Simulation summary

RPBE//r2SCAN+rVV10 predicts that the reaction O-H* + O-Zr(NMe2)3* → (O)2Zr(NMe2)2* + HNMe2 (later ligand exchange; following O-H* + Zr(NMe2)4 → O-Zr(NMe2)3* + HNMe2; the grafted Zr is bonded to one O of the surface) on amorphous SiO2 surface with an OH density of 4.1 nm⁻² (1.45 nm² simulation cell) (remark: r2SCAN+rVV10 missed its lab check on barriers; may be largely strain; one patch of a glass that a learned potential made; other bonds change too) has a reverse barrier (from the adsorbed products) of 1.36 eV and an overall barrier (largest rise from any state to a later one, desorption included) of 0.31 eV.
r²SCAN predicts that an O atom (bonded to 1 In and 2 Ga; 2.72 Å from the defect) at interstitial H (charge -1; as H on metal; nearest metals Ga at 1.6 Å, Zn at 1.7 Å, Ga at 3.1 Å, Ga at 3.1 Å and Ga at 3.1 Å) in underdense amorphous InGaZnO4 of density 5.53 g/cm³ (remark: not checked against measurements; a learned potential made the glass; usually not the lowest form at this charge; without the cell's charged background, about 0.2 eV higher per unit of positive charge; with the core hole its sign may differ) has an initial-state O 1s binding-energy shift (relative to its element's mean in the defect-free film) of -0.24 eV and an initial-state O 1s binding-energy shift (relative to the same atom without the defect) of 0.10 eV.